{"formula": "gaseous Cu(Me-amd)2⁺", "case": "triplet, cation of: bis(N,N'-dimethylacetamidinato)copper", "xc": "ωB97X-D3(BJ)", "remark": "a ground state's spin is unsure", "Hirshfeld charge on the Cu atom [e]": 0.61, "least positive Hirshfeld charge on one N,N'-dimethylacetamidinato ligand [e]": -0.08, "most positive Hirshfeld charge on one N,N'-dimethylacetamidinato ligand [e]": 0.47, "Hirshfeld spin population on the Cu atom": 0.60, "lowest Hirshfeld spin population on one N,N'-dimethylacetamidinato ligand": 0.33, "highest Hirshfeld spin population on one N,N'-dimethylacetamidinato ligand": 1.06}